Q: What does r²SCAN+rVV10 give for BiMgSbO6 [P-42_1m]?
A: The density is 7.03 g/cm3, the formation energy ΔEcp relative to the most competing phases is 14 meV atom⁻¹ and the atomisation energy per atom is 4.43 eV atom⁻¹.

Q: What does r²SCAN give for perovskite bismuth indate [Pna2_1]?
A: The density is 8.73 g/cm3 and the atomisation energy per atom is 4.18 eV atom⁻¹.

Q: What does r²SCAN give for TaO(AsO4) [P41212]?
A: The density is 5.11 g/cm3, the formation energy ΔEcp relative to the most competing phases is 12 meV atom⁻¹ and the atomisation energy per atom is 5.79 eV atom⁻¹.

Q: What does r²SCAN give for Si30BC28N [P3]?
A: The density is 3.21 g/cm3, the formation energy ΔEcp relative to the most competing phases is 23 meV atom⁻¹ and the atomisation energy per atom is 6.37 eV atom⁻¹.

Q: What does r²SCAN+rVV10 give for Ag2ZnBe3Al2Te8 [P1]?
A: The density is 5.36 g/cm3, the formation energy ΔEcp relative to the most competing phases is 22 meV atom⁻¹ and the atomisation energy per atom is 3.37 eV atom⁻¹.

Q: What does r²SCAN give for LaWN3 (lanthanum tungsten nitride) [R3c]?
A: The density is 9.34 g/cm3, the formation energy ΔEcp relative to the most competing phases is -93 meV atom⁻¹ and the atomisation energy per atom is 6.47 eV atom⁻¹.

Q: What does r²SCAN give for CuFeS2 (copper iron disulfide) [Pmc2_1]?
A: The density is 4.22 g/cm3, the formation energy ΔEcp relative to the most competing phases is 6 meV atom⁻¹ and the atomisation energy per atom is 4.15 eV atom⁻¹.
In the lab, CuFeS2 (chalcopyrite, I-42d) shows a density of 4.088 g/cm³ (at STP).

Task: estimate the r²SCAN+U result for Y18FeMo5O36 [P-3].
Answer: density 5.32 g/cm3 and formation energy ΔEcp relative to the most competing phases 2 meV atom⁻¹

Task: estimate the r²SCAN result for ordered Hf0.25Zr0.75C [P-6m2].
Answer: density 7.90 g/cm3, formation energy ΔEcp relative to the most competing phases 144 meV atom⁻¹, atomisation energy per atom 7.62 eV atom⁻¹ and density of states at the Fermi energy 0.20 per eV per atom

Q: What does r²SCAN give for Ti7C6N [C2/m]?
A: The density is 4.98 g/cm3, the formation energy ΔEcp relative to the most competing phases is 0 meV atom⁻¹, the atomisation energy per atom is 7.09 eV atom⁻¹ and the density of states at the Fermi energy is 0.16 per eV per atom.

Task: estimate the r²SCAN+rVV10 result for Pb2InTe2Br [Cmcm].
Answer: density 7.25 g/cm3 and atomisation energy per atom 3.08 eV atom⁻¹

Q: What does r²SCAN give for ordered SrMg0.5Zn0.5SbF [P-4m2]?
A: The density is 5.02 g/cm3, the formation energy ΔEcp relative to the most competing phases is 9 meV atom⁻¹ and the atomisation energy per atom is 3.77 eV atom⁻¹.

Q: What does B3LYP give for Sr13YCu27PdO28 [P1]?
A: The density is 5.29 g/cm3.

Task: estimate the r²SCAN result for Ti4AuGa2Al9 [I4/mmm].
Answer: density 5.20 g/cm3, formation energy ΔEcp relative to the most competing phases 2 meV atom⁻¹, atomisation energy per atom 4.23 eV atom⁻¹ and density of states at the Fermi energy 0.37 per eV per atom

Q: What does r²SCAN give for Li2CaHf2N4 [R-3m]?
A: The density is 7.65 g/cm3, the formation energy ΔEcp relative to the most competing phases is 0 meV atom⁻¹ and the atomisation energy per atom is 5.69 eV atom⁻¹.

Task: estimate the r²SCAN0 result for Er6MnAl5O18 [P21].
Answer: density 8.19 g/cm3 and formation energy ΔEcp relative to the most competing phases 17 meV atom⁻¹

Task: estimate the r²SCAN result for TaW2Mo2 [I4/mmm].
Answer: density 15.25 g/cm3, formation energy ΔEcp relative to the most competing phases -5 meV atom⁻¹, atomisation energy per atom 7.14 eV atom⁻¹ and density of states at the Fermi energy 0.30 per eV per atom

Q: What does r²SCAN give for LiMgZn2GaO5 [C2]?
A: The density is 4.54 g/cm3, the formation energy ΔEcp relative to the most competing phases is 37 meV atom⁻¹ and the atomisation energy per atom is 4.41 eV atom⁻¹.

Q: What does r²SCAN give for Co2WGa [Fm-3m]?
A: The density is 12.24 g/cm3, the formation energy ΔEcp relative to the most competing phases is 74 meV atom⁻¹, the atomisation energy per atom is 5.09 eV atom⁻¹ and the density of states at the Fermi energy is 0.43 per eV per atom.

Q: What does r²SCAN+U+rVV10 give for Cu2O3 (copper sesquioxide) [Fdd2]?
A: The density is 6.00 g/cm3 and the formation energy ΔEcp relative to the most competing phases is 165 meV atom⁻¹.

Q: What does r²SCAN give for Nb2Re [P-3m1]?
A: The density is 12.38 g/cm3, the formation energy ΔEcp relative to the most competing phases is 45 meV atom⁻¹, the atomisation energy per atom is 6.98 eV atom⁻¹ and the density of states at the Fermi energy is 0.48 per eV per atom.

Q: What does r²SCAN give for ScMo(PO4)3 [R-3]?
A: The density is 2.95 g/cm3, the formation energy ΔEcp relative to the most competing phases is 11 meV atom⁻¹ and the atomisation energy per atom is 5.70 eV atom⁻¹.

Q: What does r²SCAN+rVV10 give for Cs2Ge2SiO7 [Pmn2_1]?
A: The density is 4.48 g/cm3, the formation energy ΔEcp relative to the most competing phases is 47 meV atom⁻¹ and the atomisation energy per atom is 5.09 eV atom⁻¹.

Q: What does r²SCAN give for ScTaO4 (scandium orthotantalate) [I4_1md]?
A: The density is 6.76 g/cm3, the formation energy ΔEcp relative to the most competing phases is 28 meV atom⁻¹ and the atomisation energy per atom is 7.34 eV atom⁻¹.

Q: What does LDA give for TiPd3 [P6_3/mmc]?
A: The density is 10.83 g/cm3, the formation energy ΔEcp relative to the most competing phases is 13 meV atom⁻¹ and the density of states at the Fermi energy is 0.42 per eV per atom.

Q: What does r²SCAN give for ordered Hg0.25Cd0.5Zn0.25O [I-4]?
A: The density is 7.51 g/cm3, the formation energy ΔEcp relative to the most competing phases is 111 meV atom⁻¹ and the atomisation energy per atom is 2.97 eV atom⁻¹.

Task: estimate the r²SCAN+rVV10 result for wurtzite aluminium arsenide [P6_3mc].
Answer: density 3.73 g/cm3, formation energy ΔEcp relative to the most competing phases 6 meV atom⁻¹ and atomisation energy per atom 4.01 eV atom⁻¹
In the lab, AlAs (F-43m) shows a cohesive energy of 3.78 eV per atom. In the lab, AlAs (zincblende, F-43m) shows a density of 3.76 g/cm³.

Q: What does r²SCAN+rVV10 give for Rb2GdYO4 [P2/m]?
A: The density is 5.82 g/cm3, the formation energy ΔEcp relative to the most competing phases is 2 meV atom⁻¹ and the atomisation energy per atom is 5.68 eV atom⁻¹.

Q: What does r²SCAN+rVV10 give for ordered Mg0.5Cd0.5BeS2 [Pc]?
A: The density is 3.18 g/cm3, the formation energy ΔEcp relative to the most competing phases is 45 meV atom⁻¹ and the atomisation energy per atom is 4.09 eV atom⁻¹.

Task: estimate the r²SCAN result for NiGeSb2 [P2_1/c].
Answer: density 7.16 g/cm3, atomisation energy per atom 3.50 eV atom⁻¹ and density of states at the Fermi energy 0.074 per eV per atom

Task: estimate the r²SCAN result for Sr4Ta2S9 [P321].
Answer: density 4.43 g/cm3 and atomisation energy per atom 5.14 eV atom⁻¹

Task: estimate the GGA-PBEsol result for RaCd30S31 [R-3].
Answer: density 6.13 g/cm3 and formation energy ΔEcp relative to the most competing phases 94 meV atom⁻¹